{"formula": "orthorhombic Nb₅Co₄Ru₂Pt", "sg": "Imm2, No. 44", "xc": "HSE06 hybrid DFT", "remark": "doubtful: it includes the strain energy of another functional's geometry", "formation energy [eV per atom]": -0.01}